formula	space group	theory	result
Ca4LaYN4	P2/m	r2SCAN	avg. distance from La to its 6 NNs 2.585 Å; avg. distance from Y to its 6 NNs 2.518 Å
La2LuY3Bi6	C2/m	r2SCAN	avg. distance from La to its 6 NNs 3.273 Å; avg. distance from Lu to its 6 NNs 3.173 Å